Simulation summary

Task: estimate the r²SCAN+U result for titanium(III) oxyfluoride (TiOF) [Pna21, #33].
Answer: density 4.02 g/cm³ and energy above competing phases 30 meV/atom
Experiment gives TiOF (rutile, P42/mnm) a density of 4.22 g/cm³ (X-ray density, X-ray cell).

Task: estimate the r2SCAN result for Ni2Ga3Bi [P-3m1, #164] (NM calculation).
Answer: density 8.44 g/cm³, cohesive energy 3.65 eV/atom and states at Fermi level 0.31 per eV per atom

Q: What does r2SCAN give for NiRh3AlSi3 [P21, #4]?
A: The magnetic moment is 0.00 μB/atom.

Task: estimate the r2SCAN result for Eu2RhH5 [I4mm, #107].
Answer: bulk modulus 49 GPa

Task: estimate the r2SCAN result for Ba2Be2O(BO3)2 [P312, #149].
Answer: density 4.38 g/cm³, energy above competing phases -7 meV/atom and cohesive energy 6.37 eV/atom

Q: What does HSE06 give for Pd2SBr2 [I41/amd, #141]?
A: The theoretical least direct gap is 2.31 eV.

Q: What does r2SCAN give for LuMo2Al4 [I4/mmm]?
A: The theoretical band gap is 0.00 eV.

Task: estimate the r²SCAN+rVV10 result for RaSr2I6 [P31m, #157].
Answer: formation energy -1.96 eV/atom

Task: estimate the r²SCAN+rVV10 result for CuMnP2Se6 [C2, #5].
Answer: volume 22.6 Å³/atom

Q: What does r2SCAN give for YSc2Ge [I-4, #82]?
A: The volume is 24.1 Å³/atom.

Q: What does PBE give for CuGaF6 [R32, #155]?
A: The formation energy is -1.93 eV/atom.

Q: What does r2SCAN give for Y2Bi [I4/mmm]?
A: The formation energy is -0.74 eV/atom.